Calculated properties

At the r2SCAN-D4//PBE0-D3(BJ) level, the gas-phase reaction Sn(iPr)Cl3 → SnHCl3 + propene (remark: not checked against measurements) shows a one-step enthalpy of the transition state relative to the reactants at 298 K of 297.8 kJ/mol.

According to DFT-LDA, polar orthorhombic (Pca21) ZrO2 with Ge on 9.38% of the cation sites (stress-free, one quasi-random Zr29Ge3O64 cell, single domain, axis 1 the long one and 3 along the polarization as counted from fluorite) (remark: not checked against measurements; uncertain, as one strain is very soft) has a d33 piezoelectric coefficient of -3.9 pm/V, a d31 piezoelectric coefficient of -0.9 pm/V, a d32 piezoelectric coefficient of -3.9 pm/V, a d15 piezoelectric coefficient of -4.6 pm/V and a d24 piezoelectric coefficient of 21.4 pm/V.

At the detailed balance with unit sticking on rev-vdW-DF2 level, EtCpH adsorbed on Al/Ir-terminated IrAl(110) (EtCpH: 1-ethylcyclopentadiene) (remark: this method missed its lab check on binding energies) shows a lg(k_des/s⁻¹) at T = 200 °C of -2.5, a lg(k_des/s⁻¹) at T = 300 °C of 1.2 and a lg(k_des/s⁻¹) at T = 400 °C of 3.8.

According to optB88-vdW//rev-vdW-DF2, the surface reaction Al(N(CH3)2)F2(ads) → AlF2(ads) + N(CH3)2(ads) on the Al termination of Al3Ta(110) (remark: the same calculation in rev-vdW-DF2 missed its lab check) has an energy barrier for the surface reaction from the adsorbed initial state of 1.12 eV and a TS energy vs. gas-phase reactant of -1.65 eV.